Computed values

CdZnCu4Ge2S2Se6 [#8]
functional: r²SCAN
remark: doubtful: the gap is so narrow that the bands may be inverted
directional harmonic mean hole mass ⟨1/mh*⟩⁻¹: 0.177 m_e

Pb2KC2O6F [#194], two-dimensional (2D) nanosheet, 1-layer-thick film
functional: LDA
remark: doubtful
directional harmonic mean hole mass ⟨1/mh*⟩⁻¹: 1.839 m_e